Computed values

| compound | space group | system | functional | remark | result |
|---|---|---|---|---|---|
| Ru (ruthenium metal) | P6₃/mmc | Mo substituting for Ru at the unstable stacking fault for 1/3[1̄21̄0] slip on (101̄0) | PBEsol on r2SCAN geometries | not checked against measurements; the reference site may not be converged | E_seg at the site nearest the fault plane, negative for binding -0.252 eV |
| Ta (tantalum metal) | Im3̄m | helium interstitial at a coherent twin boundary (CTB) lying on (112), after a lateral shift from the ideal structure | r2SCAN | not checked against measurements; may not be converged with the cell's size | segregation energy for the most stable site in the planar fault, with negative values meaning binding 0.056 eV |
| NiAl | Pm-3m | Ti on Ni's site at the antiphase boundary on (112), with a shift of 1/2[11-1] | r2SCAN | not checked against measurements; may be too low, as whole planes slid | E_seg at the site nearest the fault plane, negative for binding -1.162 eV |
| substitutional C at a top-layer Sc site of the Sc-terminated ScSi(010) surface | - | axes c < a < b, C relaxes off the site | rev-vdW-DF2 | this method missed its lab check on pure metals; reference state: run without spin, though it may be magnetic; reference state: metastable, as the impurity lies lower away from the site | solute segregation energy (zero at the corresponding site 4.8 Å deep, negative where this site is more stable) -1.40 eV |